HISS gives a near-interface Ge DB (three O back bonds) in nitrided GeO2 on Ge(001) (z = 5.1 Å into amorphous GeO2, with z = 0 at interface 1) (remark: one site in one model; the defect moves or rebonds away from this site; the same calculation in HSE06 missed its lab check) a transition level above valence band of Ge (+1/0) of 0.42 eV.
PBE0-D3(BJ)/SMD//B3LYP-D4 gives Si–Si bond cleavage by aqueous HF2⁻ at the (111)-like SiF-Si corner site of the H-terminated Si10 cage cluster (3 extra explicit H2O, [etchant] = 1 M, associative pathway) (remark: this method missed its lab check; the change with temperature is unreliable) a log10 of the Eyring rate per bond in s⁻¹ (80 °C, 1 mol/L of etchant) of -1.9.
scalar-relativistic LDA predicts that a two-atom system of uncharged Sc and In in free space (energies in the center-of-mass system, collision at zero impact parameter, lowest state found) (remark: not checked against measurements) has a distance of closest approach (at 1 eV) of 2.051 Å, a distance of closest approach (at 3 eV) of 1.907 Å, a distance of closest approach (at 10 eV) of 1.666 Å, a distance of closest approach (at 30 eV) of 1.402 Å, a distance of closest approach (at 100 eV) of 1.095 Å and a distance of closest approach (at 300 eV) of 0.832 Å.
LAK on r2SCAN geometries predicts that an O atom (neighbours Zn at 1.90 Å (which has 4 O), Zn at 1.94 Å (4 O), Zn at 1.98 Å (4 O), In at 2.12 Å (4 O); 2.99 Å from the defect) at an O vacancy (charge +1; the missing O was bonded to 3 In; nearest metals In at 1.9 Å, In at 2.0 Å, In at 2.2 Å, Zn at 3.1 Å and In at 3.2 Å) in amorphous InGaZnO4 (remark: not checked against measurements; a learned potential made the glass; it may ionize in a larger cell; this form is never the stable one in HSE06) has an isotropic ¹⁷O hyperfine coupling of -70.4 MHz, a principal ¹⁷O hyperfine value (smallest in size) of -57.7 MHz, a principal ¹⁷O hyperfine value (middle in size) of -57.9 MHz and a principal ¹⁷O hyperfine value (largest in size) of -95.7 MHz.
ωB97X-D3(BJ) gives the reactant complex of the gas-phase ligand exchange Al(CH3CH(CH3)O)(CH3)2 + AlCl3 → Al(CH3CH(CH3)O)(CH3)Cl + Al(CH3)Cl2 (spin singlet) a Al-C distance (bond that the reaction forms) of 4.07 Å and a Al-C Mayer bond order (bond that the reaction forms) of 0.00.
ωB97M-V//r2SCAN+rVV10 predicts that the reaction Mo(CO)6 → Mo(CO)5* + CO on a-HfO2 slab with 6.7 surface OH per nm² (1.19 nm² surface unit cell) (remark: not checked against measurements; one patch of a glass that a learned potential made) has a reaction energy (from the separated reactants to the adsorbed products) of -0.35 eV, a reaction energy (from the separated reactants to the separated products) of -0.04 eV and a desorption energy of the gaseous product of 0.31 eV.
harmonic transition-state theory on optB88-vdW//rev-vdW-DF2 gives the surface reaction CC(CF3)O_ads → CF3CO_ads + C_ads over Rh(211) (remark: the same calculation in rev-vdW-DF2 missed its lab check on barriers) a log10 of the forward rate constant in s⁻¹ (200 °C) of 2.2, a log10 of the forward rate constant in s⁻¹ (300 °C) of 4.1, a log10 of the forward rate constant in s⁻¹ (400 °C) of 5.5 and a log10 of the backward rate constant in s⁻¹ (300 °C, per site at unit coverages) of 3.0.
DFT-r2SCAN gives F-43m SiGe containing 2.2×10²⁰ cm⁻³ of Al_Ge defects (0.926% of Ge sites) (ordered alloy, periodically repeated neutral dopants, lattice constants fixed at the undoped r2SCAN values, no SOC) (remark: not checked against measurements) a number of free holes per dopant of 1.
rev-vdW-DF2 predicts that the elementary step AlH3Cl* + * → AlH3* + Cl* on Mo(110) has a Al-Cl distance in the transition state (breaking bond) of 2.94 Å, a magnitude of the transition state's imaginary frequency (rigid slab) of 109 cm-1, a net Bader charge on the adsorbate in the transition state of -0.66 e and a zero-point correction to the forward barrier of -0.02 eV.
RPBE//r2SCAN+rVV10 gives the reaction O-H* + (O)2WF4* → (O)3WF3* + HF (later ligand exchange; following O-H* + WF6 → O-WF5* + HF and then O-H* + O-WF5* → (O)2WF4* + HF; the grafted W is bonded to two O of the surface) on amorphous SiO2 with 4.1 OH per nm² (1.45 nm² cell) (remark: not checked against measurements; may be largely strain; one patch of a glass that a learned potential made) a reaction energy (to the separated products) of 1.02 eV and a reaction energy (to the adsorbed products, before desorption) of 2.36 eV.
PBEsol ΔSCF on r2SCAN geometries predicts that a vacancy of O next to a vacancy of O in β-Ga2O3 in C2/m (charge +2, on the O site with 3 Ga at 1.84 to 1.94 Å, atom: Ga with 2 O at 1.86 Å and 1 Ga at 2.50 Å, 1.4 Å from the defect) (remark: such values missed their lab check, which had only other elements) has a core-level Ga 2p binding-energy shift (relative to the same site in the perfect crystal) of 0.93 eV and a core-level Ga 2p binding-energy shift (relative to the mean over Ga's sites in the perfect crystal) of 1.00 eV.
DFT (LDA) predicts that In-substituted wurtzite GaN (41.7% cation-site substitution) (cell relaxed to zero stress, single Ga28In20N48 SQS, all units switched together via the layered hexagonal phase) (remark: the same calculation in r2SCAN+rVV10 missed its lab check; real films switch at far lower fields) has an intrinsic coercive field from the path's steepest slope (forward) of 36.2 MV/cm and an intrinsic coercive field from the path's steepest slope (backward) of 36.4 MV/cm.
DFT-HSE06 predicts that Ti incorporated on the Zr sublattice in monoclinic zirconium dioxide (charge +2, spin 1, about C1 symmetry, nucleus: O with 3 Zr at 2.02 to 2.24 Å, 2.73 Å from the atom with the most spin) (remark: a lower, rearranged state exists) has a principal ¹⁷O hyperfine value (smallest in size) of -0.24 MHz, a principal ¹⁷O hyperfine value (middle in size) of -7.87 MHz, a principal ¹⁷O hyperfine value (largest in size) of -10.5 MHz and a core-polarization part of the isotropic ¹⁷O hyperfine coupling of 4.80 MHz.
HSE06 (partly with r2SCAN force constants) + T-matrix and Boltzmann transport gives an Y substitutional in alpha-germanium (charge state +1, off-center Y, free-carrier scattering neglected) (remark: the same calculation in r2SCAN missed its lab check on dopants that give free carriers; rough, as it's largely extrapolated to long waves; from a small supercell, whose images affect the defect strongly; rough, as an atom is too loosely held to be harmonic) a lattice thermal conductivity at 300 K (1e21 defects/cm³) of 7.56 W/(m K).
transition-state theory on rev-vdW-DF2//r2SCAN+rVV10 predicts that the reaction [C4H12NSi]H* + Ru(EtCp)2 → [C4H12NSi]Ru(EtCp)* + EtCpH (Ru(EtCp)2 = bis(ethylcyclopentadienyl)ruthenium) at a full inhibitor layer of bis(dimethylamino)dimethylsilane (bound by SiMe2(NMe2)2 + 2 H* → SiC4H13N* + C2H7N; 2.0 per nm²) on amorphous WO3 with an OH density of 4.1 nm⁻², as a model of native W oxide (cell footprint 1.46 nm², gas pressure set to 10 Pa) (remark: not checked against measurements; a structure isn't fully relaxed; from a constrained structure, not a true saddle; one patch of a glass that a learned potential made; the final products' energy is unknown; with estimated vibrations) has a log10 of the net rate per site in s⁻¹, ignoring competing reactions (150 °C) of -49.1, a log10 of the net rate per site in s⁻¹, ignoring competing reactions (250 °C) of -40.0 and a log10 of the net rate per site in s⁻¹, ignoring competing reactions (350 °C) of -33.7.
B2GP-PLYP-D3(BJ)//ωB97X-D3(BJ) gives the gas-phase electron-impact dissociative ionization AsH2(CF3) + e⁻ → H⁺ + AsH(CF3) + 2e⁻ (remark: not checked against measurements) a thermochemical threshold energy at 0 K of 16.62 eV.
HSE06 on r2SCAN+rVV10 geometries predicts that wurtzite AlN with Ca on 8.33% of the cation sites and Ta on 4.17% of the cation sites (stress-free, one quasi-random Al42Ca4Ta2N48 cell, uniform polarization reversal through the layered hexagonal structure) (remark: not checked against measurements) has a switching barrier of 186.0 meV per formula unit.
transition-state theory with Eckart tunneling on r2SCAN-D4//ωB97X-D3(BJ) predicts that the protolytic cleavage of a ligand from RhCl(CO)2 by (CH3)2NNH2 yielding Rh(CH3N(CH3)NH)(CO)2 and HCl in the gas phase (remark: the same calculation in ωB97M-V missed its lab check on rates; overstated, as the saddle lies below the reactants; the pair may be trapped as a complex) has a log10 of the rate constant in cm³ molecule⁻¹ s⁻¹ (100 °C, high-pressure limit) of -9.5, a log10 of the rate constant in cm³ molecule⁻¹ s⁻¹ (200 °C, high-pressure limit) of -10.3, a log10 of the rate constant in cm³ molecule⁻¹ s⁻¹ (300 °C, high-pressure limit) of -11.3 and a log10 of the rate constant in cm³ molecule⁻¹ s⁻¹ (400 °C, high-pressure limit) of -12.0.
CCSD(T)//ωB97X-D3(BJ) gives the gas-phase electron-impact dissociative ionization SnHCl3 + e⁻ → Cl⁺ + SnHCl2 + 2e⁻ (remark: not checked against measurements) a thermochemical threshold energy at 0 K of 16.66 eV.
RPBE ΔSCF on r2SCAN+rVV10 geometries predicts that an N atom (in C4H12N2Si; bonded to 2 C and Si) of reacted SiH2(NMe2)2 (split into C4H13N2Si (on Ru) and H (on Ru)) on clean (0001) surface of ruthenium (at a coverage of 0.99/nm²) (remark: not checked against measurements; other products may be lower) has a core-level N 1s binding-energy shift (relative to N bonded to 2 C and Si in gaseous SiH2(NMe2)2, after adding the adsorbate-free surface's work function) of -0.87 eV.
r2SCAN+rVV10//rev-vdW-DF2 gives CH2C on the Sc/Si-terminated ScSi(010) surface (c < a < b setting) (remark: the same calculation in rev-vdW-DF2 missed its lab check) a formation energy (against CH4(g) and H2(g)) of 2.69 eV.
RPBE gives an Si2=N• dangling bond near the Si4O5N2/Si(001) interface (3.7 Å into the amorphous Si4O5N2 from interface 2, total charge 0, reaction: N-H + H′2 → N-H′ + HH′) (remark: one path at one site in one model; not checked against measurements) a forward barrier of 3.29 eV, a reverse barrier of 3.02 eV and a reaction energy (final less initial state) of 0.27 eV.
DFT-r2SCAN predicts that vacancy-compensated antipolar Pbca-HfO2 (12.5 cation% La, 6.25 cation% Ge, 3.12% of O sites vacant) (zero stress, one Hf26La4Ge2O62 special quasirandom structure (SQS)) (remark: not checked against measurements) has a shortest edge of the pseudocubic cell of 5.087 Å, a middle edge of the pseudocubic cell of 5.143 Å and a longest edge of the pseudocubic cell of 5.279 Å.
DD-PBE0 on HSE06 geometries gives the N-Zn pair (N_Si–Zn_Si) in diamond cubic silicon (charge 0, spin 1/2, about Cs symmetry, nucleus: Si with 3 Si at 2.33 to 2.36 Å and 1 Zn at 2.39 Å, 3.87 Å from the atom with the most spin) a net spin on the atom (in its Voronoi cell) of 0.008 electrons.
r2SCAN+rVV10 predicts that tetragonal (P42/nmc) Hf0.5Zr0.5O2 with Dy on 12.5% of the cation sites and compensating vacancies on 3.12% of the O sites (stress-free, one quasi-random Hf14Zr14Dy4O62 cell) (remark: not checked against measurements; the tetragonal cell is distorted, and is tetragonal only on average; nearer to cubic than to tetragonal) has a shortest edge of the pseudocubic cell of 5.118 Å, a middle edge of the pseudocubic cell of 5.127 Å and a longest edge of the pseudocubic cell of 5.132 Å.
r2SCAN+rVV10 predicts that (1-ethyl-1,4-cyclohexadiene)(ethylbenzene)ruthenium adsorbed on a full inhibitor layer of butylphosphonic acid (bound by BuPO3H2 → PC4H10O3* + ½ H2; 5.6 per nm²), less one molecule per cell, on clean TiN (100) facet (1.78 nm² surface unit cell) (remark: its electronic state is in doubt) has a shortest distance from the molecule's H to an inhibitor's H of 2.17 Å, a height of the precursor's Ru above the undisturbed layer's top heavy atom of 2.9 Å and a net Bader charge of the adsorbed molecule of 0.01 e.
HSE06 ΔSCF on r2SCAN+rVV10 geometries gives a C atom (in C2H3O2; bonded to 2 O and C) of reacted acetic acid (split into C2H3O2 (on In) and H (on O)) on bare bixbyite In2O3(111) (coverage 0.56 per nm²) (remark: other products may be lower; less sure, as electrons probably drifted into a level that the hole pulls down) a core-level C 1s binding energy (from the vacuum level of the adsorbate-free surface, calibrated to one measured line) of 294.20 eV.
scalar-relativistic ωB97M-V gives a two-atom system of uncharged Rh and Pb in free space (lowest electronic state found, unrestricted calculation) (remark: unlike r2SCAN's) a net number of unpaired spins (0.5 Å apart) of 3.
RPBE on rescaled r2SCAN geometries gives the C interstitial in NiAl (nickel monoaluminide) in Pm-3m, No. 221 (in equilibrium with CH4 and H2 at 1 bar each, compound phases excluded) (remark: not checked against measurements) a log10 of the solubility in C atoms per host atom (100 °C) of -47.5, a log10 of the solubility in C atoms per host atom (400 °C) of -23.8 and a log10 of the solubility in C atoms per host atom (800 °C) of -12.6.
ωB97M-V//ωB97X-D3(BJ) predicts that gaseous SnClBr3 (name: tribromochlorotin) has a Br 4p share of the orbital emptied by vertical ionization of 99 % and a root-mean-square radius of the orbital emptied by vertical ionization of 2.1 Å.
ωB97X-D3(BJ) predicts that an intermediate of the gas-phase ligand exchange Ni(CH2CHCH2)Cp + Al(CH3)3 → Ni(CH3)Cp + Al(CH2CHCH2)(CH3)2 (singlet, with both the reactant and the product bonds) has an entropy at 298 K and 1 bar relative to the separated reactants of -195.4 J/(mol K), a Ni-Al distance (additional bond between the two reactants) of 2.78 Å, a Ni-Al Mayer bond order (additional bond between the two reactants) of 0.16 and a total Hirshfeld charge on the first reactant's atoms of 0.09 e.
scalar-relativistic LDA predicts that a two-atom system of uncharged F and V in free space (energies in the center-of-mass system, collision at zero impact parameter, lowest state found) (remark: not checked against measurements) has a distance of closest approach (at 1000 eV) of 0.3821 Å and a distance of closest approach (at 3000 eV) of 0.2363 Å.